Computed values

ωB97X-D3(BJ) gives the gas-phase oxidative addition CoCp(CO) + SiH2Cl2 → Co(SiH2Cl)CpCl(CO) a Co partial charge in the first reactant (Hirshfeld scheme) of 0.15 e, a R_Si–Cl (reacting bond in reactant 2) of 2.04 Å, a second-reactant Mayer bond order for the Si–Cl bond that undergoes reaction of 1.18 and a Hirshfeld partial charge on the Si atom of the second reactant of 0.35 e.
ωB97X-D3(BJ) predicts that gas-phase H2O activation by Co(CO)2(NO) through oxidative addition to yield CoH(OH)(CO)2(NO) (remark: spin-contaminated) has a Co partial charge in the first reactant (Hirshfeld scheme) of 0.10 e.